Formula; Symmetry; System; Theory; Transition level (0/2−) above Ev [eV]; Transition level (0/2−) below Ec [eV]
Ra₂B₅O₉I; No. 34; native oxygen interstitial (Oᵢ); DD-RSH-CAM; 3.50; 3.34